First-principles data

1. amorphous SiO2 surface with 4.1 OH groups per square nanometer, reaction O-H* + O-Al(NMe2)2* → (O)2Al(NMe2)* + HNMe2 (later ligand exchange; following O-H* + Al(NMe2)3 → O-Al(NMe2)2* + HNMe2; the grafted Al is bonded to one O and one OH of the surface), simulation cell of area 1.45 nm²: r2SCAN+rVV10 (remark: one patch of a glass that a learned potential made; charges from the smooth valence density) Bader charge of the reacting O atom at the transition state -1.53 e, Bader charge of the reacting H atom at the transition state 0.57 e, Bader charge of the reacting Al atom at the transition state 2.45 e, Bader charge of the reacting N atom at the transition state -1.43 e